When the gas-phase ligand exchange Cu(dmap)2 + SiH3N(CH3)2 → Cu(N(CH3)2)(dmap) + SiH3OCH(CH2N(CH3)2)(CH3) (dmap: 1-dimethylamino-2-propoxide) is calculated with ωB97M-V//ωB97X-D3(BJ) (remark: not checked against measurements), the reaction enthalpy at 298 K is 57.4 kJ/mol, the Gibbs energy of reaction at 100 °C and 1 bar is 44.3 kJ/mol, the Gibbs energy of reaction at 200 °C and 1 bar is 41.4 kJ/mol, the Gibbs energy of reaction at 300 °C and 1 bar is 38.5 kJ/mol and the Gibbs energy of reaction at 400 °C and 1 bar is 35.8 kJ/mol.